DFT results

[r2SCAN] LaFeSnN (space group P4/nmm), no spin: density of electronic states g(E) within roughly 0.4 eV on either side of the Fermi level = 0.995 states/eV per atom, energy relative to the ferromagnetically initialized state = 1048 meV per Fe atom
[LDA] tetragonal AlAu3 (space group I4/mcm): density of electronic states g(E) within roughly 0.4 eV on either side of the Fermi level = 0.256 states/eV per atom
[HSE06] trigonal BaO6RuSb2Sr2 (space group P3m1): density of electronic states g(E) within roughly 0.4 eV on either side of the Fermi level = 0.215 states/eV per atom
[PBEsol] tetragonal CoHf4P (space group P4/mcc): density of electronic states g(E) within roughly 0.4 eV on either side of the Fermi level = 0.907 states/eV per atom
[PBEsol+SOC] orthorhombic Be8HfTi3 (space group Fmmm), with the lattice vectors of Be8HfZr3: density of electronic states g(E) within roughly 0.4 eV on either side of the Fermi level = 0.694 states/eV per atom
[optB86b-vdW] pyrite-type iridium(IV) oxide, external pressure of 5 GPa: density of electronic states g(E) within roughly 0.4 eV on either side of the Fermi level = 0.620 states/eV per atom
[PBEsol] tetragonal AgCuPd4Sn2 (space group P4/nmm), external pressure of 8 GPa: density of electronic states g(E) within roughly 0.4 eV on either side of the Fermi level = 0.381 states/eV per atom
[MS-B86bl] trigonal Al3Hf2Mn4 (space group P-3m1), without spin polarization: density of electronic states g(E) within roughly 0.4 eV on either side of the Fermi level = 1.298 states/eV per atom
[r2SCAN+rVV10] monoclinic Co16FeRu (space group C2/m): density of electronic states g(E) within roughly 0.4 eV on either side of the Fermi level = 0.734 states/eV per atom, spin polarization P close to the Fermi level = -60.39 %, highest spin magnetic moment among all atomic sites = 2.987 Bohr magnetons
[PBEsol] Sc6AsP4Bi (space group C2/m), on the lattice of Y6AsP4Bi: density of electronic states g(E) within roughly 0.4 eV on either side of the Fermi level = 0.210 states/eV per atom
[r2SCAN] orthorhombic C6HfTa6V2 (space group Immm), (010) biaxial strain, ε = -2.4% (remark: doubtful: the average over energy may be far from the value at the Fermi level itself, and can even change the other way): density of electronic states g(E) within roughly 0.4 eV on either side of the Fermi level = 0.428 states/eV per atom
[r2SCAN] tetragonal Al10Cu2MoW3 (space group P4/mmm), (001) biaxial strain, ε = -1% (remark: doubtful: the average over energy may be far from the value at the Fermi level itself, and can even change the other way): density of electronic states g(E) within roughly 0.4 eV on either side of the Fermi level = 0.123 states/eV per atom
[optB86b-vdW] TaNb2Ni2Al7 (space group Cm), +3% uniaxial strain along [010]: density of electronic states g(E) within roughly 0.4 eV on either side of the Fermi level = 0.626 states/eV per atom
[LDA (VWN)] orthorhombic Co2Mg4NiRhSb4 (space group I222): density of electronic states g(E) within roughly 0.4 eV on either side of the Fermi level = 0.653 states/eV per atom, spin polarization P close to the Fermi level = -7.62 %, highest spin magnetic moment among all atomic sites = 0.716 Bohr magnetons
[vdW-DF2] cubic MgNi2Zr (space group Fm-3m): density of electronic states g(E) within roughly 0.4 eV on either side of the Fermi level = 0.732 states/eV per atom
[TM] NbWSe5 (space group P21/m), +0.8% biaxial strain in the (100) plane: density of electronic states g(E) within roughly 0.4 eV on either side of the Fermi level = 0.201 states/eV per atom
[WC] MnCo2Al (space group Pm-3m) (remark: doubtful: the average over energy may be far from the value at the Fermi level itself, and can even change the other way): density of electronic states g(E) within roughly 0.4 eV on either side of the Fermi level = 0.763 states/eV per atom
[PBEsol] rhombohedral As3Ga4In3N4 (space group R3m): density of electronic states g(E) within roughly 0.4 eV on either side of the Fermi level = 0.127 states/eV per atom
[HSE06] tetragonal Cu9GeIn2 (space group P4/mmm): density of electronic states g(E) within roughly 0.4 eV on either side of the Fermi level = 0.226 states/eV per atom
[PBEsol] hexagonal Al5Co2 (space group P6_3/mmc), (11-20) biaxial strain, ε = +0.8%: density of electronic states g(E) within roughly 0.4 eV on either side of the Fermi level = 0.287 states/eV per atom, energy relative to the unstrained structure = 1.442 meV atom⁻¹, average in-plane normal stress (+ tensile, − compressive) = 2.134 GPa
[TM] trigonal HfSe5Te3W3 (space group P3m1): density of electronic states g(E) within roughly 0.4 eV on either side of the Fermi level = 0.515 states/eV per atom
[HSE06] Nb2WMoCo8 (space group P3m1) (remark: doubtful: a missing or small moment may come from starting with too little spin, or none): density of electronic states g(E) within roughly 0.4 eV on either side of the Fermi level = 0.835 states/eV per atom
[r2SCAN+SOC] orthorhombic GeHfRu (space group Pnma): density of electronic states g(E) within roughly 0.4 eV on either side of the Fermi level = 0.345 states/eV per atom
[MVS] Ga5AlN3As3 (space group P3m1), on the lattice of In5AlN3As3: density of electronic states g(E) within roughly 0.4 eV on either side of the Fermi level = 0.121 states/eV per atom